Bi₂BrCl₅ [P1]; DFT-PBE; formation energy -0.96 eV per atom
LaBi2O4Cl [P4/mmm]; r2SCANh; formation energy -2.17 eV per atom
NaLuHgF₆ [P6̄2c]; PBE0; formation energy -3.02 eV per atom
LiMn₂TaO₆ [P312]; DFT-r2SCAN; formation energy -2.45 eV per atom
Fe₃O₃(OH)₂ [P2₁/m]; r2SCAN+U; formation energy -1.43 eV per atom
(H₃O)Cl₃ [Cm]; rev-vdW-DF2; formation energy -0.70 eV per atom
KLiSb₂O₆ [P3̄1m]; DFT-HSE06; formation energy -1.68 eV per atom
Cs₂AgF₅ [C2/m]; DFT-r2SCAN; formation energy -2.12 eV per atom
CuMnS₂ [Pna2₁], spin-paired calculation; DFT-PBE; formation energy -0.28 eV per atom
SrLaMgAg [F4̄3m]; DFT-r2SCAN; formation energy -0.10 eV per atom
orthorhombic Ti₃Sn; DFT-r2SCAN; formation energy -0.34 eV per atom
iron sesquioxide (Fe₂O₃) [P3̄1c]; r2SCAN+U; formation energy -1.67 eV per atom; vs experiment: Fe2O3 (haematite, R-3c): formation enthalpy -824.2 kJ/mol (298.15 K)
TlAgF6 [P-1]; DFT-r2SCAN; formation energy -1.54 eV per atom
Ta₂NbB₄ [Immm]; DFT-PBE; formation energy -0.80 eV per atom
Li2ScTl [F-43m]; DFT-r2SCAN; formation energy -0.26 eV per atom
LiMnRuBr₆ [P312]; r2SCAN+U; formation energy -1.00 eV per atom
Ca₂Mg₂As₂O [I4/mmm]; r2SCAN+rVV10; formation energy -1.77 eV per atom
sodium beryllium fluoroborate (NaBe₂(BO₃)F₂) [C2]; DFT-r2SCAN; formation energy -2.97 eV per atom
K₂CuMnF₆ [I4/mmm]; DFT-r2SCAN; formation energy -2.71 eV per atom
Na5FeO3 [Ama2]; DFT-r2SCAN; formation energy -1.28 eV per atom
Fe3Ni [P4/mmm]; DFT-r2SCAN; formation energy -0.04 eV per atom
NaMgN [P4̄2₁m]; DFT-r2SCAN; formation energy -0.46 eV per atom
monoclinic aluminium niobate; r2SCAN+rVV10; formation energy -3.13 eV per atom
Na₂Ni₃RuO₈ [P1̄]; r2SCAN+U; formation energy -1.24 eV per atom